Calculated properties

Q: What does B3LYP-D4/C-PCM give for the intermediate in the aqueous oxidation of the Si-Sb bond of Si(OH)3-SbH2 (a cluster model of antimony-doped silicon) by HO2⁻ (3 further explicit waters, etchant at 1 mol/L, multistep oxidation; at this point: adduct)?
A: The d(Si–Sb) for the bond to the leaving group is 2.659 Å.

Q: What does B3LYP-D4/C-PCM give for the second transition state in the aqueous oxidation of the Si-Sb bond of SiF3-SbH2 (a cluster model of antimony-doped silicon) by HO2⁻ (3 further explicit waters, etchant at 1 mol/L, multistep oxidation; at this point: Sb-O forms, Si-Sb breaks, O-O breaks and H transfer)?
A: The d(Si–Sb) for the bond to the leaving group is 2.737 Å and the modulus of the imaginary frequency ωi is 275 cm^-1.